Calculated properties

| compound | space group | system | functional | remark | result |
|---|---|---|---|---|---|
| α-cristobalite SiO2(101) with a single-silanol density of 4.9 nm⁻² | - | band of the bend of OH bonded to Si (mixed with the Si-O stretch of OH bonded to Si; one mode per cell) at the reacting site before the step O-HfCl3* + H2Se → O-HfCl2(SeH)* + HCl (earlier: HfCl4 binds at O-H and loses Cl as HCl), 1.6 nm² cell | DFT (PBEsol) | not checked against measurements; rough, from few k-points | in-plane infrared intensity Ix + Iy per cell 210 km/mol |
| C | Fd-3m | W at a substitutional site (WC), charge -1, 1 unpaired electron, no free-carrier scattering, 1e20 defects/cm³ | HSE06 (partly with r2SCAN force constants) + T-matrix and Boltzmann transport | the same calculation in r2SCAN missed its lab check on dopants that give free carriers; leaves out scattering by the defect's spin or reorientation; rough, as its electronic state depends on the k-points; the force constants are rough | relative lowering of the 300 K lattice thermal conductivity 85 %; extra thermal resistivity at room temperature 2.1 m K/kW |
| amorphous indium gallium zinc oxide with an atomic ratio of In:Ga:Zn = 4:1:1 | - | O atom (neighbours Zn at 2.02 Å (which has 4 O), In at 2.08 Å (5 O), In at 2.09 Å (6 O); 2.38 Å from the defect) at interstitial H (charge -1; as H on metal; nearest metals In at 1.8 Å, Zn at 2.0 Å, In at 2.6 Å, Ga at 3.0 Å and Ga at 3.2 Å) | LAK ΔSCF on r2SCAN geometries | not checked against measurements; a learned potential made the glass; usually not the lowest form at this charge; without the cell's charged background, about 0.2 eV higher per unit of positive charge | O 1s core-level binding energy shift relative to the O average in the defect-free film -0.76 eV |
| 3C-SiC | - | Co at an interstitial site (Co_{i}), charge +1, 2 unpaired electrons, no free-carrier scattering, 1e20 defects/cm³, 300 K, relaxation-time approximation | HSE06 (partly with r2SCAN force constants) + T-matrix and Boltzmann transport | the same calculation in r2SCAN missed its lab check on dopants that give free carriers; the defect's scattering is probably a little low; leaves out scattering by the defect's spin or reorientation; may not be converged in the phonon mesh; from a small supercell, whose images affect the defect strongly | upper cutoff frequency for 50% of the cumulative phonon thermal conductivity 2.1 THz; Λph at 50% cumulative κph 2400 nm |